Calculated properties

monoclinic hafnium oxide, In–vacancy defect pair (In_Hf–V_O), charge -1, on the O site with 3 Hf at 2.04 to 2.14 Å, atom: Hf with 6 O at 2.00 to 2.23 Å, 2.2 Å from the defect by r²SCAN => net Bader charge on Hf in the ground state 2.53 e, Δq_Bader(Hf) relative to the pristine bulk -0.12 e